According to DD-PBE0 on HSE06 geometries, a pair made of B replacing C and B replacing Si in β-SiC (3C polytype, charge -1, spin 1/2, about C3v symmetry, nucleus: C with 4 Si at 1.88 to 1.92 Å, 3.15 Å from the atom with the most spin, mean of 3 alike) has an isotropic ¹³C hyperfine coupling constant of 11.1 MHz, a dipolar ¹³C hyperfine coupling constant T (A∥ = a_iso + 2T) of 3.15 MHz and an integrated spin magnetization in the atom's Voronoi volume of 0.029 electrons.
At the hybrid DFT (HSE06) level, the Ge–vacancy pair in diamond (C) (charge +1, spin 1/2, about C2h symmetry, nucleus: C with 4 C at 1.51 to 1.55 Å, 1.51 Å from the atom with the most spin, mean of 4 alike) shows an isotropic ¹³C hyperfine coupling constant of -7.34 MHz, a dipolar ¹³C hyperfine coupling constant T (A∥ = a_iso + 2T) of 1.76 MHz, an integrated spin magnetization in the atom's Voronoi volume of 0.005 electrons, a spin-up minus spin-down s occupation in the atom's PAW sphere of -0.001 electrons and a net p-electron spin within the atom's projector augmented-wave sphere of 0.002 electrons.